Calculated properties

* melt-quenched amorphous InGaZnO₄ (quench rate 3 K/ps), O atom (bonded to 1 In, 1 Ga and 2 Zn; 3.25 Å from the defect) at an O vacancy (charge +2; the missing O was bonded to 2 In, 1 Ga and 1 Zn; nearest metals In at 2.3 Å, Zn at 2.4 Å, In at 2.4 Å, Ga at 2.7 Å and Zn at 3.2 Å): LAK on r²SCAN geometries (remark: such values missed their lab check; a learned potential made the glass) ¹⁷O C_Q 1.18 MHz